Simulation summary

Task: estimate the r²SCAN on HSE06 geometries result for a F substitutional on O adjacent to a Ga substitutional on Zr (F(O)–Ga(Zr)) in monoclinic ZrO₂ (charge +1, spin 1/2, on the O site with 3 Zr at a mean 2.09 Å, about C1 symmetry, nucleus: O with 1 Ga at 1.90 Å and 2 Zr at 2.10 to 2.15 Å, 2.67 Å from the atom with the most spin) (remark: a lower, rearranged state exists; in a test radical the isotropic part was over 25% off the all-electron value).
Answer: isotropic ¹⁷O hyperfine coupling a -8.82 MHz and axial ¹⁷O hyperfine coupling b (A∥ = a + 2b) -9.58 MHz